Simulation summary

We ran r2SCAN on the (100) surface of Ni8H7 [Fm-3m] and found that its non-dissociative H2 adsorption energy with the r2SCAN functional is -0.47 eV.

When a (011)-oriented surface of distorted rutile molybdenum(IV) oxide is calculated with r2SCAN, the non-dissociative H2 adsorption energy with the r2SCAN functional is -0.46 eV.

When a (2-1-12)-oriented surface of trigonal RhTi3Se6 [No. 162] is calculated with r2SCAN, the non-dissociative H2 adsorption energy with the r2SCAN functional is -0.44 eV.

When the (001) surface of ZrRh2SnSb2 [P-4m2] is calculated with r2SCAN, the non-dissociative H2 adsorption energy with the r2SCAN functional is -0.46 eV.

We ran r2SCAN on a (110)-oriented surface of tetragonal Rh2Pd6ZnIn7 [No. 123] and found that its non-dissociative H2 adsorption energy with the r2SCAN functional is -0.53 eV.

When a (01-18)-oriented surface of rhombohedral Sm2Mg2NiCuBi4 [No. 160] is calculated with r2SCAN, the non-dissociative H2 adsorption energy with the r2SCAN functional is -0.60 eV.

When the (01-12) surface of TiV4MoO9 [P321] is calculated with r2SCAN, the non-dissociative H2 adsorption energy with the r2SCAN functional is -0.41 eV.

We ran r2SCAN on a (110)-oriented surface of zinc-blende aluminium arsenide and found that its non-dissociative H2 adsorption energy with the r2SCAN functional is -0.06 eV.

We ran r2SCAN on the (0001) surface of Ba7Ta6O21 [P63/mmc] and found that its non-dissociative H2 adsorption energy with the r2SCAN functional is -0.11 eV.

We ran r2SCAN on a (211)-oriented surface of L12 HoGa3 and found that its non-dissociative H2 adsorption energy with the r2SCAN functional is -0.26 eV.

When a (001)-oriented surface of tetragonal EuRhAsF [No. 129] is calculated with r2SCAN, the non-dissociative H2 adsorption energy with the r2SCAN functional is -0.12 eV.

When a (10-2)-oriented surface of monoclinic Ag4SF2 [No. 14] is calculated with r2SCAN, the non-dissociative H2 adsorption energy with the r2SCAN functional is -0.09 eV.

We ran r2SCAN on a (010)-oriented surface of orthorhombic Ba3O2Te [No. 71] and found that its non-dissociative H2 adsorption energy with the r2SCAN functional is -0.11 eV.

When a (010)-oriented surface of monoclinic ZnTaNbO6 [No. 8] is calculated with r2SCAN, the non-dissociative H2 adsorption energy with the r2SCAN functional is -0.20 eV.

When a (100)-oriented surface of monoclinic NaTcO3 [No. 11] is calculated with r2SCAN, the non-dissociative H2 adsorption energy with the r2SCAN functional is -0.11 eV.

When a (011)-oriented surface of orthorhombic Ag3SF [No. 62] is calculated with r2SCAN, the non-dissociative H2 adsorption energy with the r2SCAN functional is -0.07 eV.

When a (010)-oriented surface of monoclinic Ca5Tc6O24 [No. 5] is calculated with r2SCAN, the non-dissociative H2 adsorption energy with the r2SCAN functional is -0.09 eV.

We ran r2SCAN on a (111)-oriented surface of monoclinic ordered Hf0.5Zr0.5O2 [No. 13] and found that its non-dissociative H2 adsorption energy with the r2SCAN functional is -0.22 eV.

When a (001)-oriented surface of orthorhombic ZrPtAu2 [No. 59] is calculated with r2SCAN, the non-dissociative H2 adsorption energy with the r2SCAN functional is -0.23 eV.

When a (0001)-oriented surface of hexagonal SrLa2Y5NiBi6S2 [No. 186] is calculated with r2SCAN, the non-dissociative H2 adsorption energy with the r2SCAN functional is -0.07 eV.

When a (210)-oriented surface of orthorhombic MgNiAs [No. 62] is calculated with r2SCAN, the non-dissociative H2 adsorption energy with the r2SCAN functional is -0.14 eV.

We ran r2SCAN on a (100)-oriented surface of cubic RbWO3 [No. 221] and found that its non-dissociative H2 adsorption energy with the r2SCAN functional is -0.38 eV.

We ran r2SCAN on a (112)-oriented surface of tetragonal MoRe2As7 [No. 139] and found that its non-dissociative H2 adsorption energy with the r2SCAN functional is -0.48 eV.

We ran r2SCAN on a (0001)-oriented surface of trigonal BaIr2O6 [No. 162] and found that its non-dissociative H2 adsorption energy with the r2SCAN functional is -0.11 eV.

We ran r2SCAN on the (211) surface of FeCoSi2 [Fm-3m] and found that its non-dissociative H2 adsorption energy with the r2SCAN functional is -0.43 eV.

When a (110)-oriented surface of cubic La3AlBr3 [No. 214] is calculated with r2SCAN, the non-dissociative H2 adsorption energy with the r2SCAN functional is -0.22 eV.

We ran r2SCAN on the (1-10) surface of La6CuW2O13Cl5 [P-1] and found that its non-dissociative H2 adsorption energy with the r2SCAN functional is -0.13 eV.

We ran r2SCAN on a (101)-oriented surface of marcasite-type ruthenium diphosphide [No. 58] and found that its non-dissociative H2 adsorption energy with the r2SCAN functional is -0.51 eV.

We ran r2SCAN on the (131) surface of NiCu4Zn [Cmmm] and found that its non-dissociative H2 adsorption energy with the r2SCAN functional is -0.47 eV.

We ran r2SCAN on a (001)-oriented surface of triclinic Sc9Bi5O5 [No. 2] and found that its non-dissociative H2 adsorption energy with the r2SCAN functional is -0.16 eV.

We ran r2SCAN on a (100)-oriented surface of monoclinic RuSbAs [No. 14] and found that its non-dissociative H2 adsorption energy with the r2SCAN functional is -0.68 eV.

When the (010) surface of Ga3AlO6 [P-1] is calculated with r2SCAN, the non-dissociative H2 adsorption energy with the r2SCAN functional is -0.05 eV.